Computed values

niobium tin selenide (NbSnSe4) [C2/m, no. 12] / rev-vdW-DF2 / mean density of states in a window of roughly ±0.2 eV centred on E_F: 0.440 states/eV per atom
vanadium tungsten silicide (VW2Si6) [C222, no. 21] / HISS / mean density of states in a window of roughly ±0.2 eV centred on E_F: 0.205 states/eV per atom
TaRh2Al [P4/mmm], (110) surface, 4.1 Å film / DFT (r2SCAN) / mean density of states in a window of roughly ±0.2 eV centred on E_F: 0.687 states/eV per atom
Sc-Al compound Sc5Al3 [P4/mmm, no. 123] / DFT (r2SCAN) / mean density of states in a window of roughly ±0.2 eV centred on E_F: 0.821 states/eV per atom
CaVB4 [P6/mmm], (11-20) surface, 6.1 Å film / DFT (r2SCAN) / mean density of states in a window of roughly ±0.2 eV centred on E_F: 0.366 states/eV per atom
Nb-W-Pt compound Nb6WPt [I4/mmm, no. 139], (100) slab, d_slab = 11.4 Å / DFT-PBEsol / mean density of states in a window of roughly ±0.2 eV centred on E_F: 0.997 states/eV per atom
Th-Pt-In compound ThPtIn [P-62m, no. 189], (10-10) slab, d_slab = 6.5 Å / hybrid DFT (HSE06) / mean density of states in a window of roughly ±0.2 eV centred on E_F: 0.954 states/eV per atom
nickel germanide (Ni5Ge), (100) slab, approximately 11 Å thick, with Pt on the outermost Ni sites / hybrid DFT (HSE06) / mean density of states in a window of roughly ±0.2 eV centred on E_F: 0.279 states/eV per atom / spin polarization near E_F: -12.69 % / maximum site-projected spin moment: 1.067 μ_B
YMnGe [P4/nmm], (001) surface, 14.3 Å film / DFT-PBEsol / mean density of states in a window of roughly ±0.2 eV centred on E_F: 0.564 states/eV per atom / spin polarization near E_F: -51.77 % / maximum site-projected spin moment: 2.092 μ_B
ytterbium copper silicide (YbCu2Si2), (100) slab, approximately 8 Å thick, with Pt on the outermost Cu sites / hybrid DFT (HSE06) / mean density of states in a window of roughly ±0.2 eV centred on E_F: 0.480 states/eV per atom
Hf4CN [I41md], (100) surface, 11.3 Å film / hybrid DFT (HSE06) / mean density of states in a window of roughly ±0.2 eV centred on E_F: 0.436 states/eV per atom
Mg-Sc-Hf-Fe compound MgScHfFe [P4mm, no. 99], (110) slab, d_slab = 6.5 Å / HSE12+SOC (remark: doubtful) / mean density of states in a window of roughly ±0.2 eV centred on E_F: 0.545 states/eV per atom
Mg-Pd-Al compound Mg3Pd4Al2 [P-3m1, no. 164] / DFT-PBEsol / mean density of states in a window of roughly ±0.2 eV centred on E_F: 0.375 states/eV per atom
hafnium niobium germanide (Hf2NbGe) [P4/mmm, no. 123], (110) slab, d_slab = 9.8 Å / DFT (r2SCAN) / mean density of states in a window of roughly ±0.2 eV centred on E_F: 0.763 states/eV per atom
Ba-Pt-In compound BaPt2In [P63/mmc, no. 194], (10-10) slab, d_slab = 12.0 Å / hybrid DFT (HSE06) / mean density of states in a window of roughly ±0.2 eV centred on E_F: 0.475 states/eV per atom
Ti-Ta-Nb-Rh compound TiTaNbRh [P4mm, no. 99], (110) slab, d_slab = 9.0 Å / DFT (r2SCAN) / mean density of states in a window of roughly ±0.2 eV centred on E_F: 1.042 states/eV per atom
Au-Cu-Zn compound Au4Cu2Zn3 [C2/m, no. 12], (010) slab, d_slab = 7.6 Å / DFT (LDA) (remark: doubtful) / mean density of states in a window of roughly ±0.2 eV centred on E_F: 0.319 states/eV per atom
molybdenum gallium carbide (Mo2GaC) [R3m, no. 160], (11-20) slab, d_slab = 4.5 Å / DFT-PBEsol / mean density of states in a window of roughly ±0.2 eV centred on E_F: 0.721 states/eV per atom
Mg-La-Pt compound Mg2LaPt [Cmcm, no. 63], (010) slab, d_slab = 15.5 Å / optB86b-vdW / mean density of states in a window of roughly ±0.2 eV centred on E_F: 0.647 states/eV per atom
Ti-V-W compound TiV5W6 [Immm, no. 71], (001) slab, d_slab = 19.5 Å / hybrid DFT (HSE06) / mean density of states in a window of roughly ±0.2 eV centred on E_F: 0.798 states/eV per atom
Ta2Nb2CN(11-20) [P3m1, no. 156], d_slab = 6.2 Å / DFT (r2SCAN) / mean density of states in a window of roughly ±0.2 eV centred on E_F: 0.661 states/eV per atom
zirconium titanium telluride (Zr2TiTe6) [C2/m, no. 12] / DFT (LDA) / mean density of states in a window of roughly ±0.2 eV centred on E_F: 0.375 states/eV per atom
YAsO(100) [Imm2, no. 44], d_slab = 9.8 Å / DFT (LDA) (remark: doubtful: the cell's symmetry or starting geometry may have kept it from a lower structure) / mean density of states in a window of roughly ±0.2 eV centred on E_F: 0.372 states/eV per atom
B2 AgCd(110), d_slab = 14.1 Å / DFT-PBEsol (remark: doubtful) / mean density of states in a window of roughly ±0.2 eV centred on E_F: 0.298 states/eV per atom